Computed values

RbCdZrF₇ [Cmcm] | PBE0 | volume 16 Å³ per atom